compound & space group & system & method & remark & result \\
\hline
CsK2OCl & P4/mbm & - & r2SCAN-L & - & CBM effective mass 0.42 mₑ \\
tetragonal CaGa4(100) surface & I4/mmm & film 6.5 angstroms in thickness & BEEF-vdW & - & D(E) averaged from about 0.2 eV below to about 0.2 eV above EF 0.579 states/eV per atom \\
orthorhombic Mn2IrRh2PtAlGa & I212121 & - & r2SCAN & - & D(E) averaged from about 0.4 eV below to about 0.4 eV above EF 0.219 states/eV per atom; spin polarisation in the vicinity of the Fermi level 49.85 %; maximum spin magnetic moment on a single atom 3.854 μB \\
Mn4Co3Ni & P4/mmm & (110) surface, 4.0 Å film & HSE06 & - & calculated energy gap 0.00 eV \\
tetragonal Sr2Au4Ga3Al & P-4m2 & neutral Ga interstitial, 30-atom supercell & rev-vdW-DF2 & - & D(E) averaged from about 0.4 eV below to about 0.4 eV above EF 0.401 states/eV per atom \\
tetragonal Hf3MoRu2(110) surface & P4/mmm & film 11.4 angstroms in thickness & PBEsol & - & D(E) averaged from about 0.2 eV below to about 0.2 eV above EF 0.972 states/eV per atom \\
tetragonal CuAl5 & P4/mmm & Zn at the Al position (site 1 of 3), sublattice concentration 1/20 & PBEsol & - & substitutional energy 0.01 eV \\
monoclinic Ta3Mo8 & C2/m & Hf at the Ta position (site 2 of 2), sublattice concentration 1/9 & r2SCAN+rVV10 & - & D(E) averaged from about 0.4 eV below to about 0.4 eV above EF 0.476 states/eV per atom \\
tetragonal Sc3SiN(100) surface & P4/mbm & film 9.1 angstroms in thickness & r2SCAN & - & D(E) averaged from about 0.2 eV below to about 0.2 eV above EF 0.839 states/eV per atom \\
tetragonal Ru4Rh5 & I4/mmm & - & r2SCAN & - & lattice parameter a 8.047 Å; lattice parameter c 3.790 Å \\
Ba2AlGa3O8 & P3 & - & WC & - & CBM effective mass 0.38 mₑ \\
monoclinic Pt3Si & - & Sb at the Si position, sublattice concentration 1/8 & r2SCAN & - & D(E) averaged from about 0.4 eV below to about 0.4 eV above EF 0.309 states/eV per atom \\
orthorhombic CrRuPt4 & Amm2 & - & r2SCAN & doubtful & E_form -0.12 eV atom⁻¹ \\
monoclinic SrMn2F6(010) surface & C2/m & film 6.1 angstroms in thickness & r2SCAN+rVV10 & not the ground state & maximum spin magnetic moment on a single atom 4.432 μB \\
tetragonal FeCo3 & I4/mmm & - & r2SCAN & - & D(E) averaged from about 0.4 eV below to about 0.4 eV above EF 0.712 states/eV per atom; spin polarisation in the vicinity of the Fermi level -64.64 %; maximum spin magnetic moment on a single atom 2.907 μB \\
CaIr2Sn2 & P4/nmm & (110) surface, 8.7 Å film & HISS+SOC & - & work function 4.29 eV \\
triclinic CoPt4Cu3 & P1 & - & PBEsol & - & D(E) averaged from about 0.4 eV below to about 0.4 eV above EF 0.908 states/eV per atom; spin polarisation in the vicinity of the Fermi level -29.36 %; maximum spin magnetic moment on a single atom 1.804 μB \\
tetragonal RuRh2NiAl4 & P4mm & neutral Al vacancy defect (next to 6 Al, 4 Rh and 4 Ru), 32-atom supercell & r2SCAN & - & mean outward NN displacement Δr around the defect -0.021 Å; largest atomic shift in the host crystal 0.072 Å \\
Y4PdZn2Al & - & (10-10) film, slab thickness ca. 7 Å, Miller indices {211} in the underlying cubic lattice, Ga substitution at the outermost Al positions & HSE06 & - & work function 3.20 eV \\
rhombohedral KScSe2(11-20) surface & R-3m & film 9.9 angstroms in thickness & HSE06 & - & calculated minimum direct band gap 2.339 eV \\
cubic Ce2S3O & Pn-3m & - & mTASK & - & hole conductivity effective mass (directional harmonic mean) 0.896 mₑ \\
tetragonal CoPt4Ni(101) surface & P4/mmm & film 10.5 angstroms in thickness & PBEsol & - & magnetic moment per atom 0.70 μ_B/atom \\
orthorhombic CuGe2As3(100) surface & Imm2 & film 7.9 angstroms in thickness & PET-OMat-S (machine-learned potential) & - & surface energy σ 0.55 J/m^2 \\
2H-YCuO2 & P63/mmc & Br at the O position, sublattice concentration 1/16 & r2SCAN & - & lattice parameter a 3.568 Å; lattice parameter c 11.27 Å; mean distance between the dopant and the closest atom 2.466 Å; relative variation of the volume per atom 1.351 % \\